Computed values

r2SCAN gives V(Ag)[0] in La5Ag2Zn [No. 140] (32-atom cell, μ_i = μ_i(pure element)) a formation energy of 1.1 eV.

PET-OMAD-S (machine-learned potential) predicts that V(Sn)[0] in La3PdSn3Ge2 [No. 157] (27-atom cell, μ_i = μ_i(pure element)) has a formation energy of 0.7 eV.

LDA gives Pd(i)[0] in Y3RhPd2InSn2 [No. 8] (27-atom cell, μ_i = μ_i(pure element)) (remark: doubtful: it includes the strain energy of another functional's geometry) a formation energy of 0.9 eV.

PBEsol gives V(Zr)[0] (8-fold site) in Zr5Sb3 [No. 193] (supercell size: 32 atoms, chemical potential limit: Zr-rich) a formation energy of 1.3 eV.

SCAN+rVV10 predicts that V(O)[0] (next to 1 Al) in ordered MgIn0.5Al1.5O4 [No. 12] (28-atom cell, μ_i = μ_i(pure element)) (remark: doubtful: it includes the strain energy of another functional's geometry) has a formation energy of 5.8 eV.

r2SCAN predicts that a neutral Al vacancy (site 3 of 6) in GaAl6P4As3 [R3m] (42-atom cell, from the pure elements) has a formation energy of 5.4 eV.

PBEsol predicts that V(H)[0] in Rb2PdH6 [No. 225] (36-atom cell, μ_i = μ_i(pure element)) has a formation energy of 1.1 eV.

r²SCAN+D4 gives a neutral B vacancy in Ga3BN2P2 [P3m1] (32-atom cell, from the pure elements) a formation energy of 3.1 eV.

PET-OMat-S (machine-learned potential) predicts that V(Mg)[0] (11-fold site) in SrMg6Zn4 [No. 187] (33-atom cell, μ_i = μ_i(pure element)) has a formation energy of 1.1 eV.

PBEsol predicts that a neutral H vacancy (11-fold site) in Ac2SH4 [R-3m] (49-atom cell, from the pure elements) has a formation energy of 1.2 eV.

LDA gives a neutral Zn-on-In antisite in Rh2ZnIn2 [P4/mbm] (30-atom cell, from the pure elements) (remark: doubtful: it includes the strain energy of another functional's geometry) a formation energy of 0.5 eV.

PBEsol predicts that V(Se)[0] (4-fold site) in PbCdZn6Se8 [No. 111] (32-atom cell, μ_i = μ_i(pure element)) has a formation energy of 2.8 eV.

r2SCAN predicts that V(Ga)[0] (site 3 of 4) in ordered Ga0.8Al0.2Sb [No. 8] (30-atom cell, μ_i = μ_i(pure element)) (remark: doubtful: it includes the strain energy of another functional's geometry) has a formation energy of 2.3 eV.

PBEsol predicts that O(i)[0] in Ta3WC3 [No. 160] (28-atom cell, μ_i = μ_i(pure element)) has a formation energy of -2.9 eV.

r²SCAN+D3(BJ)-ATM+SOC predicts that a neutral Cd vacancy (site 1 of 2) in Cd2Zn3Te5 [R3m] (40-atom cell, from the pure elements) (remark: doubtful: it includes the strain energy of another functional's geometry) has a formation energy of 2.3 eV.

r2SCAN gives V(Sc)[0] (next to 12 Fe, 3 Mg and 1 Sc) in MgSc3Fe8 [No. 160] (36-atom cell, μ_i = μ_i(pure element)) a formation energy of 3.4 eV.